Calculated properties

With r2SCAN, we obtain for SmAu2Si2 (I4/mmm) a ħω_p of 5.09 eV, a √⟨v_F²⟩ of 8.80 ×10⁵ m/s, a ρ0 × λ of 17.1 ×10⁻¹⁶ Ω m², a lowest plasma frequency ωp of 4.99 eV, a maximum plasma frequency of 5.14 eV and a product of bulk resistivity and mean free path (ρ0λ) along the optimal axis of 16.0 ×10⁻¹⁶ Ω m².
With r2SCAN, we obtain for Rh5MgSc6 (Immm) a mean atoms-in-molecules (AIM) charge on Sc of 1.51 e, a mean atoms-in-molecules (AIM) charge on Mg of 1.35 e and a mean atoms-in-molecules (AIM) charge on Rh of -2.08 e.